Computed values

With r²SCAN, we obtain for monoclinic Hf1 O1 Zr1(30-2) (P21/c, No. 14) a surface energy of 2.03 J/m².

Calculations on the (150) surface of BaZnOSe (Cmcm) with r²SCAN yield a surface energy of 0.48 J/m².

With r²SCAN, we obtain for the (100) surface of NiPt4 (I4/m) a surface energy of 1.96 J/m².

With r²SCAN, we obtain for rhombohedral Cu4 K1 Se2(01-12) (R-3m, No. 166) a surface energy of 0.20 J/m².

Calculations on tetragonal N3 Sc2 Ti1(110) (I4/mmm, No. 139) with r²SCAN yield a surface energy of 1.32 J/m².

With r²SCAN, we obtain for the (001) surface of MgS2O7 (P212121) a surface energy of 0.30 J/m².

With r²SCAN, we obtain for the (22-1) surface of Cd11Ti(CN2)12 (C2/m) a surface energy of 0.51 J/m².

Calculations on monoclinic Al1 Co4 Ru1(11-2) (C2/m, No. 12) with r²SCAN yield a surface energy of 2.34 J/m².